Simulation summary

HSE gives orthorhombic Al2In2SbTe3 in Imm2, no. 44 a calculated E_g of 0.0 eV.
HSEsol gives tetragonal Sc-Fe-Cu compound Sc5Fe4Cu in P4/mmm, no. 123 a calculated E_g of 0.0 eV.